[transition-state theory on ωB97M-V//r2SCAN+rVV10] amorphous HfO2 with 6.7 OH per nm², reaction O-H* + Hf(MeCp)2Me(OMe) → O-Hf(MeCp)2(OMe)* + CH4 (Hf(MeCp)2Me(OMe) = methoxo(methyl)bis(methylcyclopentadienyl)hafnium) at a full inhibitor layer of bis(dimethylamino)dimethylsilane (bound by SiMe2(NMe2)2 + H* → SiC4H12N* + C2H7N; 1.7 per nm²), 1.19 nm² cell, gas at 10 Pa (remark: not checked against measurements; a surface atom is drawn up, over an unknown barrier; an unconfirmed saddle; one patch of a glass that a learned potential made; the separated products may be too high; with estimated vibrations): log10 of the net rate per site in s⁻¹ at 150 °C, ignoring competing reactions = -21.2, log10 of the net rate per site in s⁻¹ at 250 °C, ignoring competing reactions = -18.1, log10 of the net rate per site in s⁻¹ at 350 °C, ignoring competing reactions = -16.0
[harmonic transition-state theory on r2SCAN+rVV10//rev-vdW-DF2] CHCHCHCHC(a) → CCHCHCHC(a) + H(a) on the Ir(211) facet (remark: the same calculation in rev-vdW-DF2 missed its lab check on barriers): log₁₀ of the forward rate constant kf (s⁻¹) at 200 °C = 11.4, log₁₀ of the forward rate constant kf (s⁻¹) at 300 °C = 11.9, log₁₀ of the forward rate constant kf (s⁻¹) at 400 °C = 12.2, log10 of the site-normalized backward rate constant in s⁻¹ at unit coverages, 300 °C = 7.6
[HSE06 on r2SCAN+rVV10 geometries] polar orthorhombic Hf0.5Zr0.5O2 (space group 29) with cation-site Sr at 6.25% and compensating O vacancies on 3.12% of the O sublattice, stress-free, one quasi-random Hf15Zr15Sr2O62 cell, lowest unconstrained path found for polarization reversal in 32 formula units (remark: not checked against measurements): ΔEsw (switching barrier) = 34.4 meV per formula unit
[optB88-vdW//rev-vdW-DF2] the reaction Mo(Cp)* + H* → Mo* + CpH* on Mo(111) (remark: the same calculation in rev-vdW-DF2 missed its lab check; only an estimate, as no saddle converged): ETS − EIS, with the reactants adsorbed separately as the initial state = 2.23 eV
[r2SCAN+rVV10] Nd-doped wurtzite AlN with Nd on 25% of cation sites, stress-free, one quasi-random Al36Nd12N48 cell (remark: this method missed its lab check): high-frequency dielectric constant perpendicular to the c axis = 5.44, ε∞ parallel to c = 5.46
[r2SCAN] amorphous InGaZnO4 (a-InGaZnO4), Zn atom (bonded to 4 O; 2.95 Å from the defect) at interstitial H (charge +1; as a hydroxyl; nearest metals Ga at 2.4 Å, Zn at 2.5 Å, Zn at 2.7 Å, Zn at 2.8 Å and Ga at 2.9 Å) (remark: such values missed their lab check; a learned potential made the glass; includes a lasting rearrangement of the glass): zinc-67 quadrupolar coupling C_Q = -14.5 MHz, electric field gradient asymmetry parameter = 0.65
[PBE0-D3(BJ)/SMD//B3LYP-D4 with no outer waters] aqueous conversion of [Ba(C4H4O6)(H2O)7] (distorted bicapped square antiprismatic, singlet, ligand bound by 2 alcohol OH and 1 carboxyl O, protonated at coordinated alcohol O ×2) to [Ba(C4H4O6)(H2O)6] (capped square antiprismatic, singlet, ligand bound by 2 alcohol OH and 1 carboxyl O, protonated at coordinated alcohol O ×2), balanced by liquid water; ligand, in any protonation state: L-tartrate (remark: not checked against measurements): standard-state Gibbs free energy change (25 °C) = -10.7 kJ/mol
[B2GP-PLYP-D3(BJ)//ωB97X-D3(BJ)] gas-phase dissociative ionization e⁻ + SiMeF → SiF⁺ + CH3 + 2 e⁻ (remark: not checked against measurements): 0 K thermochemical limit for the reaction = 10.46 eV
[r2SCAN] rutile MgF2, Si(F): net atomic charge of Si from Bader analysis, defect charge state +3 = 1.81 e, net atomic charge of Si from Bader analysis, defect charge state +2 = 1.01 e, net atomic charge of Si from Bader analysis, defect charge state +1 = 0.24 e, net atomic charge of Si from Bader analysis, defect charge state 0 = -0.61 e, net atomic charge of Si from Bader analysis, defect charge state -1 = -1.34 e, net atomic charge of Si from Bader analysis, defect charge state -2 = -2.07 e
[optB88-vdW//rev-vdW-DF2] the reaction Co(acac)2* + H* → Co(acac)* + Hacac* on Co(0001), Hacac: acetylacetone (enol), acac: acetylacetonate (remark: this method puts whole depositions too far uphill): reaction energy E_rxn, non-interacting separate adsorbates = 0.96 eV
[HSE06 ΔSCF on r2SCAN+rVV10 geometries] NH2- and NH-covered beta-phase Si3N4(0001) (6.0 and 6.0 per nm², respectively), S atom (in CH3O3S, which has no bond to the surface; bonded to 3 O and C; accepting an H bond from N) of reacted MeSO3H (split into CH3O3S (with no bond to the surface) and H (on N)), coverage 0.67 per nm² (remark: its lab check passed, but had no case like this; other products may be lower): BE(S 2p3/2) relative to E_vac of the surface prior to adsorption (single-line experimental calibration) = 171.93 eV
[scalar-relativistic ωB97M-V] single gas-phase pair of neutral Ge and I atoms, lowest electronic state found, relative to the separate atoms (remark: not checked against measurements): V(r = 0.3 Å) = 10089.1 eV, V(r = 0.35 Å) = 6825.9 eV, V(r = 0.4 Å) = 4807.8 eV, V(r = 0.45 Å) = 3382.7 eV, V(r = 0.5 Å) = 2437.8 eV, V(r = 0.6 Å) = 1370.9 eV
[HSE06] zinc-blende BAs, As(B), in its lowest form at each charge (remark: not checked against measurements): Fermi level above EV at which the stable charge state changes between +1 and 0, for a hydrostatic volume change of -1.5% = 1.274 eV, Fermi level above EV at which the stable charge state changes between +1 and 0, for a hydrostatic volume change of +1.5% = 1.269 eV, thermodynamic transition level ε(+1/0) relative to the valence band maximum under -2% biaxial strain in the (001) plane = 1.144 eV, thermodynamic transition level ε(+1/0) relative to the valence band maximum under +2% biaxial strain in the (001) plane = 1.049 eV, CTL (+1/0) referenced to the valence band edge at -1% strain, uniaxial loading along [110] = 1.191 eV, CTL (+1/0) referenced to the valence band edge at +1% strain, uniaxial loading along [110] = 1.202 eV
[r2SCAN-D4/SMD//B3LYP-D4] F⁻-promoted aqueous Si-Si hydrolysis in SiH(SiH3)2-SiH3 (Si cluster model), 3 further explicit waters, etchant at 1 mol/L, associative path (remark: this method missed its lab check): complexation free energy at 25 °C (reactant complex minus separated reactants) = 29.2 kJ/mol, Gibbs activation energy ΔG‡ of TS1 measured from the separate reactants (2 H transfers with formation of the Si-O bond, 25 °C) = 103.4 kJ/mol, free-energy difference at 25 °C (first intermediate, an adduct, minus separated reactants) = 93.8 kJ/mol, free energy of the second transition state (Si–Si bond breaking) with respect to the isolated reactants at 25 °C = 122.1 kJ/mol, Gibbs free energy change at 25 °C from the separated reactants to the second intermediate, with the bond broken and a new group bonded to the central atom = 105.8 kJ/mol, ΔG(separated reactants → TS3) at 25 °C with 3 H transfers in TS3 = 94.5 kJ/mol
[r2SCAN-D4/SMD//B3LYP-D4] Sn–O bond cleavage by F⁻ in the tin silicate cluster model Sn(OH)3-OSi(OH)3 in aqueous solution, 3 further explicit waters, etchant at 1 mol/L, a path on which the metal first binds the new group (remark: this method missed its lab check; the metal has fewer neighbors than in many solids, so may react far more easily than its film; the metal may hold too few waters; ωB97M-V's barriers on metals are below measured ones; forms with a further bridge, which can be much lower, were left out): effective activation Gibbs energy at 25 °C (maximum rise above the lowest preceding minimum, reactants included) = 33.1 kJ/mol, log10 of the Eyring rate constant per bond (s⁻¹) at 25 °C and 1 M etchant = 7.0
[scalar-relativistic LDA] single gas-phase pair of neutral Br and Zr atoms, lowest electronic state found, classical scattering by the repulsive part of the potential, by centre-of-mass energy (remark: not checked against measurements): MTCS at 100 eV = 4.76 Å², MTCS at 300 eV = 2.92 Å², MTCS at 1000 eV = 1.53 Å², MTCS at 3000 eV = 0.812 Å²